Simulation summary

| Crystal | Space group | Method | Remark | E<sub>mix</sub> (ref. SrPdO<sub>3</sub> and SrPtO<sub>3</sub>, both P6322) [meV/atom] |
|---|---|---|---|---|
| Sr2PdPtO6 | P312 | HSE06 | doubtful: it includes the strain energy of another functional's geometry | -1.490 |